Calculated properties

| crystal | space group | system | theory | remark | result |
|---|---|---|---|---|---|
| WMoCuYO8 | P1, No. 1 | - | PET-OMat-S (machine-learned potential) | - | compression modulus 85 GPa |
| Mg6Ba2Ge3 | P31m, No. 157 | - | optB86b-vdW | - | density of states N(E) averaged over approximately EF ± 0.4 eV 0.390 states/eV per atom |
| VRb2F2Cl4 | C2/m, No. 12 | - | DFT (PBEsol) | without LO-TO splitting | highest-frequency Γ mode without LO–TO splitting 655 cm^-1 |
| monoclinic tantalum ditelluride | C2/m, No. 12 | Se_Te (site 3 of 3), 1 out of 18 | HSE06+D3(BJ) | - | density of states N(E) averaged over approximately EF ± 0.4 eV 0.268 states/eV per atom |